Calculated properties

1. the reaction Co(iPr-amd)2* → Co(iPr-amd)* + iPr-amd* on Co(0001), iPr-amd: N,N'-diisopropylacetamidinate: rev-vdW-DF2 (remark: this method missed its lab check; DFT didn't follow the whole path) intrinsic activation energy of the surface step, from the adsorbed reactant 0.71 eV, apparent activation barrier, referenced to the gas-phase reactant -2.31 eV